Calculated properties

Compound	Symmetry	Functional	Result
(105) Cr4Pd surface	I4/mmm, #139	r2SCAN+rVV10	work function 4.59 eV
Al3B2	P2/m, #10	DFT-r2SCAN	density 2.83 g/cm³; energy above competing phases 38 meV/atom; cohesive energy 4.63 eV/atom; states at Fermi level 0.22 per eV per atom